Relaxed structures from a DFT study of these cases:
- the reaction Cu* + Cl* + H2(g) → CuH* + HCl(g) at a top Cu atom (originally bonded to 3 Cl) on CuCl(110)
- the reaction CuH* → Cu vacancy + CuH(g) at a top Cu atom (originally bonded to 3 Cl) on CuCl(110)
- the reaction Cu* + Cl* → Cu vacancy + CuCl(g) at a top Cu atom (originally bonded to 3 Cl) on CuCl(110)
- the reaction Cu* + Cl* + H2(g) → Cu vacancy + CuH(g) + HCl(g) at a top Cu atom (originally bonded to 3 Cl) on CuCl(110)
- the etch reaction CuCl(s) + H2(g) → CuH(g) + HCl(g) of bulk CuCl (F-43m)
- a top Cu atom (originally bonded to 3 Cl) carrying 1 H (the surface has 1 Cl fewer) on CuCl(110)

They can include metastable forms and reference structures, such as a clean host or a free molecule. Learned potentials proposed many of the starting structures, and made any amorphous part.

A slab (Cl39Cu40H), relaxed in r2SCAN+rVV10 with the first 32 atoms held:
80
Lattice="13.0353 0 0 -4.3451 12.2898 0 0 0 27.5" pbc="T T F"
Cl 12.092 0.632 6
Cl 7.573 3.756 6.148
Cl -0.889 9.803 6.06
Cl 0.627 3.82 6.333
Cl 3.107 6.953 6.313
Cl 5.099 0.715 6.448
Cl 9.608 7.147 6.45
Cl 5.309 10.296 6.463
Cu 8.016 5.711 7.099
Cu 1.366 5.764 7.077
Cu 10.294 0.225 7.222
Cu 11.758 2.483 7.181
Cu 5.871 2.699 7.224
Cu 3.611 8.974 7.188
Cu -2.691 9.455 7.328
Cu -1.094 11.67 7.266
Cu 2.145 3.43 7.918
Cu 6.045 8.844 7.964
Cu 6.531 0.424 8.143
Cu -1.965 7.074 8.071
Cl 1.945 0.923 8.221
Cl 4.275 4.064 8.2
Cu 4.342 6.754 8.201
Cu 12.612 0.35 8.257
Cu 8.169 3.28 8.26
Cl 10.572 4.003 8.264
Cu -0.366 9.421 8.283
Cl 8.449 10.142 8.255
Cl 1.986 10.181 8.281
Cl 8.697 0.835 8.622
Cl 6.624 6.789 8.587
Cl 0.17 7.002 8.607
Cu 11.89 2.872 9.735
Cu 3.304 9.011 9.725
Cu -3.197 9.335 9.849
Cu -1.135 12.181 9.833
Cl 5.308 0.851 10.133
Cl 1.04 3.737 10.097
Cl 5.414 9.947 10.101
Cl 9.892 6.96 10.182
Cl 7.272 3.779 10.271
Cl 3.249 6.796 10.258
Cl 11.82 0.674 10.351
Cu 4.785 3.629 10.421
Cl -1.043 9.935 10.387
Cu 1.029 5.963 10.625
Cu 7.928 5.956 10.655
Cu 5.265 12.151 10.723
H 4.118 2.859 11.692
Cl 2.145 0.758 11.838
Cu 2.678 3.529 11.925
Cl 10.832 3.839 11.934
Cl 2.271 9.929 11.907
Cl 8.63 9.956 11.931
Cl 6.336 6.993 12.02
Cu 4.222 5.485 12.074
Cu 6.267 9.485 12.142
Cu 1.67 12.157 12.168
Cl 8.35 0.807 12.312
Cu 8.649 3.964 12.324
Cu 10.507 6.219 12.27
Cl -0.115 6.969 12.308
Cu 0.088 0.167 12.408
Cu 0.157 9.579 12.521
Cu 5.142 3.299 12.834
Cu -0.695 2.541 13.147
Cu 1.74 5.705 13.058
Cu 8.114 6.346 13.179
Cu 9.727 8.546 13.233
Cu 3.941 9.182 13.195
Cu 5.332 11.588 13.234
Cu -0.693 11.898 13.213
Cl 1.181 3.627 13.697
Cl 5.143 1.157 13.843
Cl 7.007 4.099 13.822
Cl 3.443 6.93 13.786
Cl 11.632 0.611 13.988
Cl -1.438 9.942 14.012
Cl 5.749 9.726 14.376
Cl 9.884 6.71 14.457

A slab (Cl39Cu40H), relaxed in r2SCAN+rVV10 with the first 32 atoms held:
80
Lattice="13.0353 0 0 -4.3451 12.2898 0 0 0 27.5" pbc="T T F"
Cl 12.092 0.632 6
Cl 7.573 3.756 6.148
Cl -0.889 9.803 6.06
Cl 0.627 3.82 6.333
Cl 3.107 6.953 6.313
Cl 5.099 0.715 6.448
Cl 9.608 7.147 6.45
Cl 5.309 10.296 6.463
Cu 8.016 5.711 7.099
Cu 1.366 5.764 7.077
Cu 10.294 0.225 7.222
Cu 11.758 2.483 7.181
Cu 5.871 2.699 7.224
Cu 3.611 8.974 7.188
Cu -2.691 9.455 7.328
Cu -1.094 11.67 7.266
Cu 2.145 3.43 7.918
Cu 6.045 8.844 7.964
Cu 6.531 0.424 8.143
Cu -1.965 7.074 8.071
Cl 1.945 0.923 8.221
Cl 4.275 4.064 8.2
Cu 4.342 6.754 8.201
Cu 12.612 0.35 8.257
Cu 8.169 3.28 8.26
Cl 10.572 4.003 8.264
Cu -0.366 9.421 8.283
Cl 8.449 10.142 8.255
Cl 1.986 10.181 8.281
Cl 8.697 0.835 8.622
Cl 6.624 6.789 8.587
Cl 0.17 7.002 8.607
Cu 11.932 2.913 9.733
Cu 3.328 9.014 9.709
Cu -3.188 9.333 9.847
Cu -1.183 12.142 9.824
Cl 1.075 3.762 10.112
Cl 5.423 9.966 10.104
Cl 5.286 0.869 10.162
Cl 9.871 6.967 10.183
Cl 11.826 0.701 10.345
Cu 4.847 3.153 10.297
Cl 7.339 3.763 10.287
Cl 3.241 6.82 10.266
Cl -1.03 9.938 10.399
Cu 1.02 5.99 10.642
Cu 7.893 5.967 10.678
Cu 5.275 12.176 10.725
H 4.272 4.113 11.534
Cl 2.19 0.86 11.812
Cu 2.757 3.45 11.931
Cl 10.906 3.866 11.938
Cl 2.286 9.953 11.908
Cl 8.643 9.999 11.917
Cl 6.321 7.018 12.052
Cu 6.278 9.501 12.144
Cu 4.149 5.624 12.215
Cl 8.349 0.811 12.324
Cu 8.725 3.97 12.311
Cu 10.498 6.236 12.272
Cl -0.126 7 12.318
Cu 1.687 12.135 12.281
Cu 0.132 0.227 12.37
Cu 0.186 9.661 12.568
Cu 5.122 3.351 12.786
Cu 1.688 5.718 13.081
Cu -0.636 2.572 13.172
Cu 8.101 6.297 13.209
Cu 9.666 8.545 13.213
Cu 3.96 9.248 13.218
Cu 5.362 11.61 13.235
Cu -0.711 11.95 13.239
Cl 1.259 3.618 13.721
Cl 5.099 1.261 13.795
Cl 7.07 4.103 13.794
Cl 3.358 7.019 13.857
Cl 11.669 0.628 13.965
Cl -1.454 10 14.006
Cl 5.783 9.75 14.387
Cl 9.887 6.754 14.46

A slab (Cl39Cu40H), relaxed in r2SCAN+rVV10 with the first 32 atoms held:
80
Lattice="13.0353 0 0 -4.3451 12.2898 0 0 0 27.5" pbc="T T F"
Cl 12.092 0.632 6
Cl 7.573 3.756 6.148
Cl -0.889 9.803 6.06
Cl 0.627 3.82 6.333
Cl 3.107 6.953 6.313
Cl 5.099 0.715 6.448
Cl 9.608 7.147 6.45
Cl 5.309 10.296 6.463
Cu 8.016 5.711 7.099
Cu 1.366 5.764 7.077
Cu 10.294 0.225 7.222
Cu 11.758 2.483 7.181
Cu 5.871 2.699 7.224
Cu 3.611 8.974 7.188
Cu -2.691 9.455 7.328
Cu -1.094 11.67 7.266
Cu 2.145 3.43 7.918
Cu 6.045 8.844 7.964
Cu 6.531 0.424 8.143
Cu -1.965 7.074 8.071
Cl 1.945 0.923 8.221
Cl 4.275 4.064 8.2
Cu 4.342 6.754 8.201
Cu 12.612 0.35 8.257
Cu 8.169 3.28 8.26
Cl 10.572 4.003 8.264
Cu -0.366 9.421 8.283
Cl 8.449 10.142 8.255
Cl 1.986 10.181 8.281
Cl 8.697 0.835 8.622
Cl 6.624 6.789 8.587
Cl 0.17 7.002 8.607
Cu 11.772 2.784 9.709
Cu 5.512 2.946 9.755
Cu 3.262 9.111 9.797
Cu -1.203 12.181 9.846
Cu -3.212 9.303 9.868
Cl 0.944 3.75 10.001
Cl 5.355 0.703 10.174
Cl 9.864 6.966 10.218
Cl 5.442 9.881 10.155
Cl 3.237 6.882 10.268
Cl 11.885 0.639 10.377
Cl 7.585 3.799 10.368
Cl -1.039 9.962 10.401
Cu 1.158 5.924 10.715
Cu 5.342 12.078 10.681
Cu 7.861 6.067 10.783
Cl 2.216 0.872 11.906
Cl 4.277 3.767 11.855
Cl 8.689 10.02 11.95
Cu 1.851 3.511 12.037
Cl 11.024 3.719 11.972
Cl 2.162 10.063 12.008
Cl 6.325 6.972 12.204
Cu 6.332 9.44 12.213
Cu 6.296 0.109 12.343
Cl 8.515 0.88 12.273
Cu 10.295 5.871 12.273
Cl -0.181 6.887 12.292
Cu 0.164 0.139 12.424
Cu 4.045 5.948 12.377
Cu 8.866 3.597 12.496
Cu -0.127 9.125 12.492
Cu 5.479 2.277 13.119
Cu 4.022 0.253 13.159
Cu 1.644 5.792 13.235
Cu 3.915 9.46 13.221
Cu 5.468 11.617 13.22
Cu -0.429 2.542 13.317
Cu -2.687 9.173 13.301
Cu 7.987 5.805 13.35
H 5.506 0.729 13.707
Cl 11.723 0.619 14.024
Cl 7.188 3.732 13.955
Cl 3.21 7.226 14.008
Cl -1.023 10.476 14.04
Cl 9.699 7.127 14.063
Cl 1.221 3.757 14.177
Cl 5.749 9.761 14.423

A slab (Cl39Cu40H), relaxed in r2SCAN+rVV10 with the first 32 atoms held:
80
Lattice="13.0353 0 0 -4.3451 12.2898 0 0 0 27.5" pbc="T T F"
Cl 12.092 0.632 6
Cl 7.573 3.756 6.148
Cl -0.889 9.803 6.06
Cl 0.627 3.82 6.333
Cl 3.107 6.953 6.313
Cl 5.099 0.715 6.448
Cl 9.608 7.147 6.45
Cl 5.309 10.296 6.463
Cu 8.016 5.711 7.099
Cu 1.366 5.764 7.077
Cu 10.294 0.225 7.222
Cu 11.758 2.483 7.181
Cu 5.871 2.699 7.224
Cu 3.611 8.974 7.188
Cu -2.691 9.455 7.328
Cu -1.094 11.67 7.266
Cu 2.145 3.43 7.918
Cu 6.045 8.844 7.964
Cu 6.531 0.424 8.143
Cu -1.965 7.074 8.071
Cl 1.945 0.923 8.221
Cl 4.275 4.064 8.2
Cu 4.342 6.754 8.201
Cu 12.612 0.35 8.257
Cu 8.169 3.28 8.26
Cl 10.572 4.003 8.264
Cu -0.366 9.421 8.283
Cl 8.449 10.142 8.255
Cl 1.986 10.181 8.281
Cl 8.697 0.835 8.622
Cl 6.624 6.789 8.587
Cl 0.17 7.002 8.607
Cu 11.93 2.912 9.738
Cu 3.262 9.046 9.782
Cu -3.105 9.53 9.846
Cu -1.443 11.923 9.798
Cl 5.194 0.867 10.068
Cl 1.092 3.749 10.116
Cl 5.414 9.969 10.097
Cl 9.874 7.033 10.177
Cl 11.822 0.7 10.344
Cu 4.885 3.171 10.326
Cl 7.339 3.784 10.278
Cl 3.259 6.823 10.264
Cl -0.938 9.847 10.458
Cu 1.06 5.985 10.647
Cu 7.927 5.987 10.671
Cu 5.235 12.161 10.721
H 4.312 4.113 11.57
Cl 2.223 0.776 11.816
Cu 2.773 3.495 11.917
Cl 10.92 3.887 11.92
Cl 2.282 10.013 11.911
Cl 8.655 10.009 11.927
Cu 6.026 0.826 12.134
Cl 6.338 7.022 12.053
Cu 6.271 9.527 12.138
Cu 4.188 5.642 12.221
Cu 10.5 6.256 12.24
Cl 8.374 0.935 12.309
Cu 8.739 3.982 12.302
Cl -0.094 6.967 12.336
Cu 0.145 0.221 12.381
Cu 0.269 9.56 12.669
Cu 5.126 3.315 12.826
Cu -0.625 2.572 13.141
Cu 1.737 5.705 13.105
Cu 8.118 6.304 13.204
Cu 9.712 8.567 13.211
Cu 3.93 9.32 13.194
Cu 5.312 11.628 13.209
Cu -0.664 11.945 13.297
Cl 1.279 3.592 13.701
Cl 7.091 4.101 13.796
Cl 11.638 0.64 13.928
Cl 3.383 7.026 13.865
Cl 4.999 1.308 14.04
Cl -1.398 9.977 14.03
Cl 9.907 6.757 14.441
Cl 5.754 9.765 14.372
